DFT results

When FI3Pu2 (C2/m) is calculated with r2SCAN+rVV10, the mean Bader charge (Pu) is 1.44 e, the mean Bader charge (I) is -0.68 e and the mean Bader charge (F) is -0.83 e.

We ran r2SCAN meta-GGA on CaPt3Si2 (calcium platinum silicide) (C2/m) and found that its volume is 16.8 Å³ per atom.

When As3GeNa5 (P21/c) is calculated with HSE06 hybrid DFT, the calculated band gap is 1.27 eV.

We ran r2SCAN meta-GGA on the Ca-Sc-Au-In compound CaSc2Au4In (R-3m) and found that its mean Bader basin volume (Ca) is 12.4 Å³, its mean Bader basin volume (Sc) is 11.5 Å³, its mean Bader basin volume (Au) is 27.0 Å³ and its mean Bader basin volume (In) is 18.2 Å³.

When ludlamite Fe3(PO4)2·4H2O is calculated with HSE06 hybrid DFT, the calculated least direct gap is 4.15 eV.

When K2Ag2Te3 (potassium silver telluride) (Cmcm) is calculated with r2SCAN+rVV10, the interband onset is 0.41 eV, the sunlight absorbed by an opaque piece is 75 %, the daylight through a 10 nm film is 67 %, the width of hyperbolic range is 0.00 eV and the mean interband ε2 from 800 to 2500 nm is 2.7.

We ran r2SCAN meta-GGA on the Sc-Mg-Ru compound Sc4MgRu3 (P4/mmm) and found that its mean Bader charge (Sc) is 1.42 e, its mean Bader charge (Mg) is -0.04 e and its mean Bader charge (Ru) is -1.88 e.

When C40 vanadium disilicide (P6222) is calculated with r2SCAN meta-GGA, the magnetisation is 0.060 T and the spin polarisation at Fermi level is 16 %.